HSE predicts that S replacing O (S_O) in sapphire (Al2O3) (charge +1, spin 1/2, about C2 symmetry, nucleus: Al with 5 O at 1.77 to 2.06 Å and 1 S at 2.13 Å, 2.13 Å from the atom with the most spin, mean of 2 alike) (remark: this charge is never the stable one; the isotropic part lacks core polarization) has a ²⁷Al isotropic hyperfine coupling constant of -14.4 MHz and an axial part b of the aluminum-27 hyperfine interaction (A∥ = A_iso + 2b) of 0.24 MHz.
optB88-vdW on rev-vdW-DF2 geometries gives an ordered monolayer of the carboxylic acid C12H24O3 (R-COOH → RCOO* + ½ H2, R = 11-hydroxyundecyl) on clean (110) facet of NiAl (4.33 × 10¹⁴ molecules/cm², 1 per cell) (remark: this kind of calculation missed its lab check; such changes were mostly too negative; noisy by about 0.05 eV) a Φ_coated − Φ_uncoated of -1.51 eV.